DFT results

Formula	System	Theory	Remark	Result
O vacancy with added H and F near the interface of orthorhombic Hf0.5Zr0.5O2(100) on amorphous SiO2	0.3 Å deep in the o-phase Hf₀.₅Zr₀.₅O₂, relative to interface 1	r2SCAN	one site in one model; a metastable level in HSE06; the same calculation in HSE06 missed its lab check	position of the +2/+1 level above the valence-band top of orthorhombic Hf₀.₅Zr₀.₅O₂ 4.02 eV; position of the +1/0 level above the valence-band top of orthorhombic Hf₀.₅Zr₀.₅O₂ 1.45 eV; position of the 0/-1 level above the valence-band top of orthorhombic Hf₀.₅Zr₀.₅O₂ 4.34 eV; position of the -1/-2 level above the valence-band top of orthorhombic Hf₀.₅Zr₀.₅O₂ 4.17 eV
an O vacancy near the interface of orthorhombic Hf0.5Zr0.5O2(100) on amorphous Al2O3	5.1 Å into the amorphous Al2O3 from interface 1, at a site bonded to 3 Al	HSE06	one site in one model; a nearby site is lower; a lower state of another sort isn't counted; a lower structure may be missing; this method missed its lab check	position of the +2/0 level above the valence-band top of orthorhombic Hf₀.₅Zr₀.₅O₂ 4.45 eV; ε(+2/0) below the CBM of orthorhombic Hf₀.₅Zr₀.₅O₂ 1.12 eV; thermodynamic charge-state transition energy (+2/0) measured from the valence band top of amorphous Al₂O₃ 3.93 eV; thermodynamic transition level (+2/0), energy below the conduction band minimum of amorphous Al₂O₃ 1.51 eV